{"formula": "C", "sg": "Fd-3m", "case": "Pt on C's site, charge -2, spin 1, about C3v symmetry, nucleus: C with 4 C at 1.54 to 1.56 Å, 2.98 Å from the atom with the most spin, mean of 3 alike", "xc": "HSE06 hybrid DFT", "remark": "the ground state is unsure", "isotropic ¹³C hyperfine coupling constant [MHz]": 6.10, "b(¹³C) (where A∥ = a + 2b) [MHz]": -0.48, "net unpaired spin inside the atomic Voronoi polyhedron [electrons]": 0.017, "site-projected net spin of s character (PAW sphere) [electrons]": 0.002, "l = 1 component of the spin population in the atom's PAW sphere [electrons]": 0.008}
{"formula": "4H-SiC", "case": "C_Si-S_C pair, 4H polytype, charge +1, spin 1/2, on the hexagonal site of C and the quasi-cubic site of Si, about Cs symmetry, nucleus: C with 1 C at 1.56 Å and 3 Si at 1.89 to 1.96 Å, 1.56 Å from the atom with the most spin, mean of 2 alike", "xc": "DD-PBE0 on HSE06 geometries", "isotropic ¹³C hyperfine coupling constant [MHz]": -14.0, "b(¹³C) (where A∥ = a + 2b) [MHz]": 1.63, "net unpaired spin inside the atomic Voronoi polyhedron [electrons]": 0.016}